At the DFT-PBEsol level, Ti2SSeTe2 (space group No. 44) shows a Debye temperature ΘD from the average sound velocity of 238.6 K.